Calculated properties

When a-Ge36Sb30Te34 is calculated with r²SCAN with HSE06's shift (remark: a learned potential made the glass; this method failed a lab check: Tauc gap, between like materials), the calculated Tauc gap is 0.385 eV.